Computed values

Task: estimate the scalar-relativistic r2SCAN result for a two-atom system of uncharged Fe and Tc in free space (lowest-lying electronic state obtained).
Answer: energy of the next electron configuration found above the lowest (1 Å apart) 0.21 eV, energy of the next electron configuration found above the lowest (1.1 Å apart) 0.06 eV, energy of the next electron configuration found above the lowest (1.2 Å apart) 0.10 eV, energy of the next electron configuration found above the lowest (1.3 Å apart) 0.06 eV, energy of the next electron configuration found above the lowest (1.4 Å apart) 0.08 eV and energy of the next electron configuration found above the lowest (1.5 Å apart) 0.10 eV

Task: estimate the PBEsol on HSE06 geometries result for the nitrogen–boron complex (N<sub>i</sub>–B<sub>Ga</sub>) in wurtzite gallium(III) nitride (P6<sub>3</sub>mc, hexagonal) (charge +1, spin 1, about Cs symmetry, nucleus: Ga with 4 N at 1.89 to 2.12 Å, 2.12 Å from the atom with the most spin).
Answer: quadrupole coupling eQVzz/h of ⁶⁹Ga 65.4 MHz and net spin on the atom (in its Voronoi cell) 0.025 electrons